Crystal  Space group  Case  Method  Remark  Core-level O 1s binding-energy shift (relative to the same site in the perfect crystal) [eV]  Core-level O 1s binding-energy shift (relative to the mean over O's sites in the perfect crystal) [eV]
indium gallium zinc oxide  P2/m  vacancy-vacancy pair (VO–VZn), Ga and Zn ordered in rows, charge 0, on the O site with 2 Ga at 1.88 to 2.15 Å and 2 Zn at 1.97 Å, atom: O with 2 Ga at 1.88 to 1.95 Å and 2 Zn at 2.12 to 2.15 Å, 2.3 Å from the defect  HSE06 ΔSCF on r2SCAN geometries  such values missed their lab check  0.96  1.02